Calculated properties

crystal  symmetry  case  theory  result
HfTaV4N6  P3m1  (10-10)-plane biaxial strain: -2.4%, cell clamped out of plane  revPBE  density of states within about 0.4 eV of the Fermi energy 0.668 states/eV per atom
TiHf2NbO8  Pmmm  (100)-plane biaxial strain: +2.4%, cell clamped out of plane  SCAN  net spin moment 0.04 μB/atom
ordered Sc0.75Ga0.25N  Pmmm  keeping the Sc3InN4 lattice  PBEsol  θD from the mean sound velocity 705.3 K
W3ReS8  Pmm2  -  PBE+D3(BJ)  density 7.944 g/cm^3; mean NN distance 2.398 Å; cell length a 3.144 Å; unit-cell parameter b 12.11 Å; c-axis lattice parameter 5.458 Å; W-site bond length averaged over the 6 nearest neighbours 2.409 Å